Simulation summary

[optB88-vdW//r2SCAN+rVV10] amorphous Al2O3 with 7.2×10¹⁴ OH/cm², MoCl5 adsorbed on a full inhibitor layer of (dimethylamino)dimethyl(3,3,3-trifluoropropyl)silane (bound by SiMe2(C2H4CF3)(NMe2) + H* → SiC5H10F3* + C2H7N; 1.8 per nm²), surface cell area 1.11 nm² (remark: not checked against measurements; one patch of a glass that a learned potential made; the slab has a lower form): molecular ΔE_ads (negative for binding) = -0.87 eV